{"formula": "hydroxylated monoclinic HfO2(001), with 7.6 bridging OH per nm², then modified (OH replaced by Cl: 5.7 per nm²)", "case": "recoil ejection of HfCl from the surface, HfCl (bridging ligands included) kicked normal to and out of the surface, 4 Hf-O, 1 Hf-Cl and 1 Cl-Hf bonds to the surface, Hf lying 2.52 Å below the top atom, 1.06 nm² lateral cell, 0 K", "xc": "r²SCAN", "mean Bader charge of the Cl bonded to it (before the kick) [e]": -0.68, "mean Bader charge of the Hf bonded to it (before the kick) [e]": 2.62, "mean Bader charge of the O bonded to it (before the kick) [e]": -1.29}